First-principles data

Formula  System  Functional  Remark  A_iso(⁴³Ca) [MHz]  Anisotropic ⁴³Ca hyperfine constant b (A∥ = a + 2b) [MHz]
corundum (Al2O3)  Cl-Ca pair (Cl_{O}–Ca_{Al}), charge +1, spin 1/2, about C1 symmetry, nucleus: Ca with 7 O at 2.09 to 2.86 Å and 1 Cl at 2.51 Å, part of the defect, 4.0 Å from the atom with the most spin  HSE06  the isotropic part lacks core polarization  -12.8  -3.73